Simulation summary

Formula & Space group & System & Theory & Result \\
\hline
Mg2ZnO3 & P-3m1 & +2% biaxial strain in the (0001) plane & GGA-PBEsol & directional harmonic mean hole mass ⟨1/m$_h$*⟩⁻¹ 1.101 m_0; total energy per atom referenced to zero strain 8.043 meV per atom; mean in-plane stress σ$_∥$ (positive = tensile) 6.888 GPa \\
CdZn$_3$S$_4$ & P-43m, no. 215 & - & DFT-LDA & directional harmonic mean hole mass ⟨1/m$_h$*⟩⁻¹ 0.337 m_0 \\